Calculated properties

amorphous zinc indium silicon oxide (In/(Zn+In+Si) = 0.29, Si/(Zn+In+Si) = 0.1)
functional: r²SCAN with HSE06's shift
remark: a learned potential made the glass
refractive index n at λ = 633 nm: 2.017

amorphous indium silicon oxide (In₀.₈₆Si₀.₁₄O₁.₅₇)
functional: r²SCAN with HSE06's shift
remark: a learned potential made the glass
refractive index n at λ = 633 nm: 2.035

a-IGZO (Zn:Ga:In = 41:30:29)
functional: r²SCAN with HSE06's shift
remark: a learned potential made the glass
refractive index n at λ = 633 nm: 2.042

amorphous In75Sn15Ga10 oxide
functional: r²SCAN with HSE06's shift
remark: a learned potential made the glass
refractive index n at λ = 633 nm: 2.123

amorphous indium zinc silicon oxide (Zn/(In+Zn+Si) = 0.3, Si/(In+Zn+Si) = 0.19)
functional: r²SCAN with HSE06's shift
remark: a learned potential made the glass
refractive index n at λ = 633 nm: 1.960

amorphous zinc gallium silicon oxide (Ga/(Zn+Ga+Si) = 0.4, Si/(Zn+Ga+Si) = 0.13)
functional: r²SCAN with HSE06's shift
remark: a learned potential made the glass
refractive index n at λ = 633 nm: 1.854

a-ZTO (Zn:Sn = 59:41)
functional: r²SCAN with HSE06's shift
remark: a learned potential made the glass
refractive index n at λ = 633 nm: 2.075

amorphous In94Zn6 oxide
functional: r²SCAN with HSE06's shift
remark: a learned potential made the glass
refractive index n at λ = 633 nm: 2.171